First-principles data

[r2SCAN+rVV10] amorphous SiO2 with 4.1 OH per nm², reaction O-[C4H12NSi]* + AlMe3 → O-AlMe2* + [C4H12NSi]Me (AlMe3 = trimethylaluminium) at a full inhibitor layer of bis(dimethylamino)dimethylsilane (bound by SiMe2(NMe2)2 + H* → SiC4H12N* + C2H7N; 2.1 per nm²), 1.45 nm² cell (remark: not checked against measurements; one patch of a glass that a learned potential made; the slab has a lower form): transition-state level, with the zero of energy at the separated reactants = 0.64 eV, activation barrier from the adsorbed state = 1.93 eV, adsorbed-product state energy with respect to the isolated reactants = -1.52 eV